Computed values

compound & space group & case & theory & remark & A_iso(¹³C) [MHz] & ¹³C anisotropic hyperfine parameter b (A∥ = a + 2b) [MHz] \\
\hline
3C-SiC & F-43m & Mn on Si's site, 3C polytype, charge -2, spin 5/2, about Td symmetry, nucleus: C with 4 Si at 1.88 to 1.89 Å, 5.66 Å from the atom with the most spin, mean of 4 alike & r²SCAN on HSE06 geometries & in a test radical the isotropic part was over 25% off the all-electron value & 0.96 & 0.08 \\
carbon (C) & Fd-3m & palladium at a substitutional site, charge 0, spin 1, about C3v symmetry, nucleus: C with 3 C at 1.48 to 1.51 Å and 1 Pd at 1.86 Å, 1.86 Å from the atom with the most spin, mean of 3 alike & r²SCAN on HSE06 geometries & in a test radical the isotropic part was over 25% off the all-electron value & 31.0 & 20.7 \\